First-principles data

Q: What does r²SCAN give for GaMoO4F [P4/nmm]?
A: The electron mass (in the ab plane) is 1.2 m_e and the electron mass (along c) is 7.8 m_e.

Q: What does r2SCAN+rVV10 give for TlRe3S4Cl2 [P-1]?
A: The electron mass (along a) is 1.2 m_e and the electron mass (at 22° from b) is 21 m_e.

Task: estimate the r²SCAN result for Hf2ON2 [P1].
Answer: electron mass (at 10° from [011]) 0.59 m_e, electron mass (at 22° from the normal to the bc plane) 0.73 m_e and electron mass (at 22° from [01−1]) 0.79 m_e

Task: estimate the r2SCAN+rVV10 result for C15H12AgN3O3S [P-1].
Answer: electron mass (at 13° from [111]) 5.5 m_e, electron mass (at 4° from [10−1]) 6.8 m_e and electron mass (at 12° from b) 18 m_e